compound, symmetry, theory, remark, magnetization M [μB per atom]
ordered LiCaSb0.75As0.25, Pmn2_1, r2SCAN+rVV10, -, 0.00
CaZn2AsN, Cmcm, DFT-r2SCAN, -, 0.00
ordered Zr0.5Ti1.5C, P-3m1, DFT-r2SCAN, the magnetic order is undecided, 0.07
BeSnN2, Pna2_1, DFT-r2SCAN, -, 0.00
Cr4HO6, R3, r2SCAN+U, -, 1.00
Sr16AgZr7O32, P-1, r2SCAN0, the magnetic order is undecided, 0.02
Li2Mg7Zn3O11, P4/mmm, DFT-r2SCAN, -, 0.00
WFe42Si13As2, I4mm, DFT-r2SCAN, the magnetic order is undecided, 1.59
AsTe3, R-3, r2SCAN+rVV10, -, 0.00
TiSb2, Pnma, r2SCAN+rVV10, -, 0.00
TlBa2NbO6, R-3, DFT-HSE06, -, 0.00
Al4Si3O12, P-1, DFT-r2SCAN, -, 0.00